formula	symmetry	method	density [g/cm³]	mean distance to the nearest neighbour [Å]	lattice constant a [Å]	lattice constant c [Å]	mean distance from the Re site to its 14 nearest neighbours [Å]
W3Re	P4_2/mmc	DFT-PBEsol	19.61	2.571	4.983	5.032	2.904